Calculated properties

HfNbO4 [P21/c] was studied in HSE, where its largest sphere-integrated Nb moment magnitude equals 0.48 μ_B.